1. Hf$_3$Ge (P1), neutral vacant Hf site (next to 4 Ge), supercell of 32 atoms: GGA-PBEsol near-Fermi-level density of states (DOS, window half-width ≈ 0.4 eV) 0.905 states/eV per atom
2. CsCl-type CaPd (Pm-3m), (110) surface, 14.7 Å film: r2SCAN+D3(BJ)-ATM near-Fermi-level density of states (DOS, window half-width ≈ 0.2 eV) 0.351 states/eV per atom
3. Cr$_4$Ni (Fmmm), (010) surface plane, thickness t = 7.7 Å: optB86b-vdW WF 4.97 eV
4. YSc$_2$Cu (Cmcm), (110) surface plane, thickness t = 12.7 Å: vdW-DF2 near-Fermi-level density of states (DOS, window half-width ≈ 0.2 eV) 1.338 states/eV per atom
5. In$_6$P$_5$As (C2): r2SCAN-L calculated minimum vertical band gap 0.706 eV
6. BaCuBiSe$_3$ (P2$_1$/m), (010) surface plane, thickness t = 10.4 Å: HSEsol E$_{vac}$ − E$_{CBM}$ 3.18 eV
7. Sc$_2$VRh$_5$B$_2$ (P4/mbm), neutral antisite vanadium on the Rh sublattice (14-fold site), supercell of 40 atoms: r²SCAN (remark: doubtful) largest atomic shift in the host crystal 0.056 Å
8. SrMg$_2$Bi$_2$ (C2/m), (100) surface plane, thickness t = 9.8 Å: r²SCAN surface energy per unit area 0.72 J m-2